Simulation summary

r2SCAN+rVV10 gives Zn2PdIrS5 (space group No. 63) a density of 5.59 g/cm³, an energy above competing phases of 398 meV/atom, a cohesive energy of 3.74 eV/atom and a states at Fermi level of 0.55 per eV per atom. r2SCAN+rVV10 predicts that PtAu2O5 (space group No. 14) has a density of 10.88 g/cm³, an energy above competing phases of 45 meV/atom and a cohesive energy of 3.81 eV/atom. DFT (r2SCAN) predicts that CoPdSn (space group P4/nmm) has a density of 9.54 g/cm³, an energy above competing phases of 247 meV/atom, a cohesive energy of 4.12 eV/atom and a states at Fermi level of 0.37 per eV per atom. r2SCAN+U gives post-spinel NaV2O4 a density of 4.42 g/cm³ and an energy above competing phases of -4 meV/atom. DFT (r2SCAN) predicts that Mg2Si5N8 (space group No. 9) has a density of 2.97 g/cm³, an energy above competing phases of 56 meV/atom and a cohesive energy of 5.61 eV/atom. r2SCAN+rVV10 predicts that Th2HfZr3Se6S6 (space group No. 2) has a density of 5.91 g/cm³, an energy above competing phases of 154 meV/atom and a cohesive energy of 5.70 eV/atom. DFT (r2SCAN) gives ZrTaN3 (space group Pnma) a density of 9.83 g/cm³, an energy above competing phases of 95 meV/atom, a cohesive energy of 7.05 eV/atom and a states at Fermi level of 0.08 per eV per atom. r2SCAN+D4 gives HfZrPt2GeSi (space group No. 11) a density of 12.79 g/cm³, an energy above competing phases of 32 meV/atom and a states at Fermi level of 0.07 per eV per atom. DFT (r2SCAN) gives Fe2Ru3RhSn2 (space group Pn-3m) a density of 10.57 g/cm³, an energy above competing phases of -22 meV/atom, a cohesive energy of 5.22 eV/atom and a states at Fermi level of 0.22 per eV per atom. DFT (r2SCAN) predicts that KFeO2 (space group No. 122) has a density of 3.38 g/cm³, an energy above competing phases of 7 meV/atom and a cohesive energy of 4.60 eV/atom. DFT (r2SCAN) gives Ge2RuO6 (space group No. 162) a density of 6.52 g/cm³, a cohesive energy of 4.95 eV/atom and a states at Fermi level of 0.101 per eV per atom. r2SCAN+rVV10 gives CuTaWO7 (space group No. 9) a density of 8.12 g/cm³, an energy above competing phases of 69 meV/atom and a cohesive energy of 6.21 eV/atom. r2SCAN+rVV10 gives CuP3 (space group No. 115) (no spin) a density of 3.81 g/cm³, a cohesive energy of 3.70 eV/atom and a states at Fermi level of 0.339 per eV per atom. r2SCAN+rVV10 predicts that FeScAlCrTe6 (space group No. 2) has a density of 5.21 g/cm³, an energy above competing phases of 32 meV/atom and a cohesive energy of 3.77 eV/atom. r2SCANh gives Ti2MnNi4Sb4 (space group No. 121) a density of 7.22 g/cm³ and an energy above competing phases of 75 meV/atom. r2SCAN+rVV10 predicts that Zn2AuSbO6 (space group No. 53) has a density of 7.42 g/cm³, an energy above competing phases of 71 meV/atom and a cohesive energy of 3.95 eV/atom. DFT (r2SCAN) gives ScBe2CN (space group P3m1) a density of 3.41 g/cm³, an energy above competing phases of 88 meV/atom and a cohesive energy of 5.76 eV/atom. r2SCAN+rVV10 gives CuTiO2(TeO3) (space group No. 33) a density of 5.66 g/cm³, an energy above competing phases of 48 meV/atom and a cohesive energy of 5.08 eV/atom. DFT (r2SCAN) predicts that TlZn2AuO4 (space group No. 166) has a density of 8.96 g/cm³ and a cohesive energy of 3.54 eV/atom. DFT (r2SCAN) gives V2MnIn5 (space group P4/mbm) a density of 7.57 g/cm³, a cohesive energy of 3.07 eV/atom and a states at Fermi level of 0.495 per eV per atom. r2SCAN+rVV10 predicts that CoBTe3 (space group No. 164) has a density of 6.78 g/cm³, an energy above competing phases of 100 meV/atom, a cohesive energy of 3.78 eV/atom and a states at Fermi level of 0.31 per eV per atom. DFT (r2SCAN) predicts that WN2 (space group Fd-3m) (no spin) has a density of 4.58 g/cm³ and a cohesive energy of 6.15 eV/atom. Experiment gives WN2 (hexagonal) a density of 7700 kg/m³. DFT (r2SCAN) gives NaAgSn2F10·2H2O (space group C2/m) a density of 2.98 g/cm³, an energy above competing phases of 47 meV/atom and a cohesive energy of 3.78 eV/atom. DFT (r2SCAN) predicts that TaWMn3Si (space group P63mc) has a density of 11.80 g/cm³, an energy above competing phases of 44 meV/atom, a cohesive energy of 5.29 eV/atom and a states at Fermi level of 0.67 per eV per atom. DFT (r2SCAN) predicts that Ba2SnGeO6 (space group No. 166) has a density of 7.17 g/cm³ and a cohesive energy of 5.21 eV/atom. DFT (r2SCAN) gives Mg2Pd6Pt (space group P42/mnm) a density of 10.72 g/cm³, an energy above competing phases of 4 meV/atom, a cohesive energy of 4.19 eV/atom and a states at Fermi level of 0.87 per eV per atom. DFT (r2SCAN) predicts that YFeO3 (space group No. 161) has a density of 5.51 g/cm³, an energy above competing phases of 47 meV/atom and a cohesive energy of 6.23 eV/atom. In experiments on YFeO3 (perovskite, Pnma), the density is 5.667 g/cm³ (from unit-cell volume). r2SCAN+rVV10 gives ZnFeAl2Te6 (space group No. 1) a density of 5.68 g/cm³, an energy above competing phases of 72 meV/atom, a cohesive energy of 3.26 eV/atom and a states at Fermi level of 0.04 per eV per atom. DFT (r2SCAN) gives FeGaN2 (space group No. 122) a density of 5.63 g/cm³, an energy above competing phases of 61 meV/atom and a cohesive energy of 4.61 eV/atom. DFT (r2SCAN) gives SrAl3Ge2 (space group No. 10) a density of 3.92 g/cm³, an energy above competing phases of 51 meV/atom, a cohesive energy of 3.75 eV/atom and a states at Fermi level of 0.13 per eV per atom. r2SCAN+rVV10 gives InPa2S6 (space group P-3) a density of 6.94 g/cm³, an energy above competing phases of 9 meV/atom, a cohesive energy of 5.37 eV/atom and a states at Fermi level of 0.57 per eV per atom. DFT (r2SCAN) gives Zr5O3 (space group Cm) a density of 6.85 g/cm³, an energy above competing phases of 13 meV/atom, a cohesive energy of 6.82 eV/atom and a states at Fermi level of 0.26 per eV per atom.